Calculated properties

## Br6MgZr2 in P-3m1, no. 164
r²SCAN+rVV10 results
mass density: 5.02 g/cm3
E_hull (compound itself excluded from the hull): 22 meV per atom
cohesive energy of the solid: 4.08 eV per atom

## LiNa5PSb in P-6m2, no. 187
r2SCAN results
mass density: 2.34 g/cm3
E_hull (compound itself excluded from the hull): 26 meV per atom
cohesive energy of the solid: 2.16 eV per atom

## SrSiO3 in P212121
r2SCAN results
mass density: 3.83 g/cm3
E_hull (compound itself excluded from the hull): 45 meV per atom
cohesive energy of the solid: 6.22 eV per atom
measured: SrSiO3 (hexagonal SrSiO3): density = 3.65 g/cm³ (single crystal)

## Co3Sc2Si5 in Ibam, no. 72
r2SCAN results
mass density: 4.98 g/cm3
E_hull (compound itself excluded from the hull): 14 meV per atom
density of states at the Fermi energy: 0.49 per eV per atom

## AlNi6Ta in P6_3/mmc, no. 194
r2SCAN results
mass density: 10.16 g/cm3
E_hull (compound itself excluded from the hull): 9 meV per atom
cohesive energy of the solid: 5.34 eV per atom
density of states at the Fermi energy: 0.15 per eV per atom

## C4KN3 in R3m, no. 160
r²SCAN+rVV10 results
mass density: 2.20 g/cm3
E_hull (compound itself excluded from the hull): 129 meV per atom
cohesive energy of the solid: 5.85 eV per atom

## CoLu2O6Ru in P2_1/m, no. 11
r²SCAN+U results
mass density: 9.01 g/cm3
E_hull (compound itself excluded from the hull): 32 meV per atom

## Ba2CoH5 in I4mm, no. 107, no spin
r2SCAN results
mass density: 4.63 g/cm3
cohesive energy of the solid: 3.06 eV per atom

## NaSbZn in P4/nmm, no. 129
HSEsol results
mass density: 4.88 g/cm3
E_hull (compound itself excluded from the hull): 7 meV per atom

## CaO6V2 in C2/m, no. 12
r2SCAN results
mass density: 3.10 g/cm3
E_hull (compound itself excluded from the hull): -12 meV per atom
cohesive energy of the solid: 5.98 eV per atom

## Mn2Ta4Zn13 in P4mm, no. 99
r2SCAN results
mass density: 9.79 g/cm3
E_hull (compound itself excluded from the hull): 107 meV per atom
cohesive energy of the solid: 3.05 eV per atom
density of states at the Fermi energy: 0.33 per eV per atom

## F4PtRb2 in I4/mmm, no. 139
PBE results
mass density: 4.60 g/cm3
E_hull (compound itself excluded from the hull): 51 meV per atom
cohesive energy of the solid: 3.77 eV per atom